Compound	System	Functional	Wiberg bond order (WBO) of the cadmium–sulfur bond to the leaving group	IAO net charge q(Cd) of the central atom [e]	IAO atomic charge on the departing S atom [e]	Wiberg bond order of the Cd–Cl bond being formed
the first transition state in the aqueous cleavage of the Cd-S bond of Cd(OH)(H2O)2-SH (a cluster model of CdS) by HCl	3 further explicit waters, etchant at 1 mol/L, its parts already together, a path on which the metal first binds the new group; at this point: Cd-Cl forms	ωB97M-V/SMD//B3LYP-D4	0.37	1.47	-0.77	0.07